Calculations on a nearest-neighbor La_Hf–Li_i pair in baddeleyite-type HfO2 (in its lowest form at each charge) with HSE06 (remark: the supercell may bias an open shell's anisotropy; not checked against measurements) yield a defect level E(+1/0) − E_v, hydrostatic strain with ΔV/V₀ = -1.5% of 0.618 eV, a defect level E(+1/0) − E_v, hydrostatic strain with ΔV/V₀ = +1.5% of 0.670 eV, a defect level E(+1/0) − E_v, (001) biaxial strain of -2% of 0.702 eV, a defect level E(+1/0) − E_v, (001) biaxial strain of +2% of 0.582 eV, a defect level E(+1/0) − E_v, uniaxially stressed along [100] to -1% strain of 0.696 eV and a defect level E(+1/0) − E_v, uniaxially stressed along [100] to +1% strain of 0.573 eV.